First-principles data

- trigonal AlGa₃In₂N₆ (P3m1), biaxially strained by -0.8% in the (112̄0) plane: PET-MAD-S 1.6 (machine-learned potential) energy relative to the unstrained cell 1.696 meV/atom, mean in-plane stress, positive in tension -2.703 GPa
- trigonal FeCuOSe (P3m1): HSE03 (remark: not the ground state) computed band gap 0.0 eV
- orthorhombic MnPBr (Pca2₁), magnetic ordering: ferromagnetic: LDA (remark: doubtful) volume 18 Å³/atom
- tetragonal Al₂CuCo (P4/mmm): r2SCAN (remark: doubtful: it includes the strain energy of another functional's geometry) formation energy -0.4 eV/atom
- TaNbVN3 (P3m1), +1% uniaxial strain along [1-100]: PET-OMAD-S (machine-learned potential) volume 10 Å³/atom
- L12 GaPt₃: RPBE+SOC density of states within about 0.2 eV of the Fermi level 0.627 states/eV per atom, mean Fermi velocity 3.269 10⁵ m/s
- monoclinic NiPdGeSi (Pm): MACE-MPA-0 (machine-learned potential) shear modulus (Hill average) 55.92 GPa, Young's modulus (Hill average) 147.0 GPa
- NaLaVO4 (I4mm), no spin: LDA (remark: doubtful: it includes the strain energy of another functional's geometry) energy relative to the ferromagnetic start 22.03 meV per V atom